Calculated properties

crystal & symmetry & system & method & remark & result \\
\hline
non-crystalline Ga-Zn oxide of metal composition Ga:Zn = 1:5 & - & Zn atom (bonded to 4 O; 3.71 Å from the defect) at an O vacancy holding one H (charge -1; as H on metal; the missing O was bonded to 2 Ga and 1 Zn; nearest metals Ga at 1.4 Å, Ga at 1.6 Å, Zn at 1.7 Å, Zn at 3.2 Å and Zn at 3.3 Å) & HSE06 on r2SCAN geometries & such values missed their lab check; a learned potential made the glass; it may ionize in a larger cell; metals trap two of the electrons, and in HSE06 such forms are almost never as stable as charge +1 & ⁶⁷Zn C_Q -25.1 MHz \\
OH- and H-passivated Si(100)-2×1 (one of each per dimer, OH lining one side of the row and H the other) & - & Cl atom (in Cl4Si2; bonded to Si; one of 4 alike) of the adsorbed product of the step O-H* + O-Si(SiCl3)Cl2* → (O)2Si(SiCl3)Cl* + HCl (earlier: Si2Cl6 binds at O-H and loses Cl as HCl; SiCl3 = trichlorosilyl), adsorbate coverage of 0.85 per nm² & HSE06 ΔSCF on r2SCAN+rVV10 geometries & its lab check passed, but had no case like this; the surface is metastable, as it has a lower form; the product may have lower forms & BE(Cl 2p3/2) relative to E$_{vac}$ of the surface prior to adsorption (single-line experimental calibration) 204.84 eV \\
gaseous TeMe(SiH3) & - & name: methyl(silyl)tellurium & G0W0@ωB97X-D3(BJ)//ωB97X-D3(BJ) & not checked against measurements & E$_{B}$ of occupied level 2 (numbered from the HOMO, degenerate levels grouped) 10.2 eV; E$_{B}$ of occupied level 3 (numbered from the HOMO, degenerate levels grouped) 11.3 eV; E$_{B}$ of occupied level 4 (numbered from the HOMO, degenerate levels grouped) 12.8 eV; E$_{B}$ of occupied level 5 (numbered from the HOMO, degenerate levels grouped) 14.8 eV; E$_{B}$ of occupied level 6 (numbered from the HOMO, degenerate levels grouped) 17.2 eV; E$_{B}$ of occupied level 7 (numbered from the HOMO, degenerate levels grouped) 19.3 eV \\
cluster-model (Si10, H-capped, (100)-like) edge SiH$_{2}$-Si bond under oxidation by peracetic acid (PAA) with HF in aqueous solution & - & 3 more explicit waters, c(etchant) = 1 mol/L, etchant preassembled, oxidation in multiple steps & ωB97M-V/SMD//B3LYP-D4 & this method missed its lab check & ΔG of the reactant complex vs. separated reactants (25 °C) 23.2 kJ mol⁻¹; ΔG of TS1 for Si-O bond formation at 25 °C with respect to the separate reactants 111.3 kJ mol⁻¹; G$_{rel}$ of the intermediate (adduct, 25 °C, separated reactants as reference) 98.7 kJ mol⁻¹; free energy of the second transition state (formation of the Si-O bond with cleavage of the Si-Si and O-O bonds) with respect to the isolated reactants at 25 °C 120.8 kJ mol⁻¹; free energy of the product complex with respect to the isolated reactants at 25 °C -445.6 kJ mol⁻¹ \\
quartz (silica) & P3$_{2}$21, No. 154 & Ga$_\text{Si}$–S$_\text{O}$ center, charge +2, spin 1/2, about C1 symmetry, nucleus: O with 2 Si at 1.60 to 1.64 Å, 2.99 Å from the atom with the most spin & DD-PBE0 on HSE06 geometries & - & isotropic ¹⁷O hyperfine constant A$_{iso}$ -9.85 MHz; anisotropic ¹⁷O hyperfine coupling constant b (A∥ = a + 2b) -1.86 MHz; ¹⁷O C$_{Q}$ -5.83 MHz; Voronoi spin population of the atom 0.012 electrons \\
oxidative addition reaction Rh(Me-amd)(CO)$_{2}$(g) + PH$_{3}$(g) → RhH(Me-amd)(PH$_{2}$)(CO)$_{2}$(g) & - & Me-amd: N,N'-dimethylacetamidinate & transition-state theory with Eckart tunneling on PW6B95-D3(BJ)//ωB97X-D3(BJ) & the same calculation in ωB97M-V missed its lab check on rates; may be far slower at low pressure & log₁₀ of the rate coefficient in cm³ molecule⁻¹ s⁻¹ at 100 °C in the high-pressure limit -23.3; log₁₀ of the rate coefficient in cm³ molecule⁻¹ s⁻¹ at 200 °C in the high-pressure limit -21.3; log₁₀ of the rate coefficient in cm³ molecule⁻¹ s⁻¹ at 300 °C in the high-pressure limit -19.9; log₁₀ of the rate coefficient in cm³ molecule⁻¹ s⁻¹ at 400 °C in the high-pressure limit -18.9 \\
OsSi & Pm-3m & free-standing 0.79 nm diameter [110] nanowire, 16 atoms per repeat, as Os8Si8, 300 K, current along the wire & PBEsol on rescaled r2SCAN geometries & not checked against measurements & Sharvin conductance 6.38 G₀; area-normalized ballistic conductance 1.01 ×10¹⁵ S/m²; per-area ballistic conductance ratio (G/A)/(G/A)_bulk 2.15; σ/σ$_{bulk}$ (same constant τ) 0.872; ratio of majority-spin to total ballistic conductance 46 % \\
Ru(0001)-p(2×2)-O (θ = 1/4, hcp sites) & - & C atom (in C14H17Ru; bonded to H, 2 C and Ru; one of 7 alike) of the adsorbed product of the step Ru(EtCp)2 → C14H17Ru* + H* (Ru(EtCp)2 dissociates at a C-H bond of an ethyl's CH3), adsorbate coverage of 0.99 per nm² & r2SCAN ΔSCF on r2SCAN+rVV10 geometries & not checked against measurements; the product may have lower forms & core-level C 1s binding-energy shift (relative to C bonded to H, 2 C and Ru in gaseous Ru(EtCp)2, the lower in binding energy of 2 such, after adding the adsorbate-free surface's work function) -0.22 eV; initial-state part of the C 1s shift (relative to C bonded to H, 2 C and Ru in gaseous Ru(EtCp)2, the lower in binding energy of 2 such, after adding the adsorbate-free surface's work function) 1.43 eV; final-state (screening) part of the C 1s shift (relative to C bonded to H, 2 C and Ru in gaseous Ru(EtCp)2, the lower in binding energy of 2 such, after adding the adsorbate-free surface's work function) -1.65 eV \\